Calculated properties

r2SCAN+rVV10 run on Na4SrSi2Te6 (C2) finished: volume = 31.0 Å^3/atom
r2SCAN+U run on NiSb2O6 (P321) finished: volume = 10.8 Å^3/atom
r2SCAN+U run on SrZnCr(PO4)2 (P-1) finished: volume = 11.9 Å^3/atom
r2SCAN+U+rVV10 run on AgCoI4 (I-4) finished: volume = 35.2 Å^3/atom
r2SCAN meta-GGA run on TbTi2Ga4 (I4/mmm) finished: volume = 17.7 Å^3/atom
r2SCAN meta-GGA run on Y12Co6Te (Im-3) finished: volume = 24.4 Å^3/atom
r2SCAN meta-GGA run on Y2Rh3Ga (R-3m) finished: volume = 17.7 Å^3/atom
r2SCAN meta-GGA run on Ba2LaF7 (P21/c) finished: volume = 16.5 Å^3/atom